Simulation summary

Formula	Symmetry	System	Method	Nitrogen-14 hyperfine interaction tensor eigenvalue closest to zero [MHz]	¹⁴N A-tensor eigenvalue of intermediate magnitude [MHz]	Largest-magnitude principal component of the nitrogen-14 hyperfine interaction [MHz]	Core-polarization contribution to the ¹⁴N isotropic hyperfine coupling constant [MHz]
β-Si3N4	P63/m	Mg on Si's site next to Si on N's site, charge 0, spin 1/2, on the N site with 3 Si at a mean 1.73 Å, about Cs symmetry, nucleus: N with 3 Si at 1.72 to 1.77 Å, 4.57 Å from the atom with the most spin	HSE06 hybrid DFT	34.8	35.2	47.5	-3.49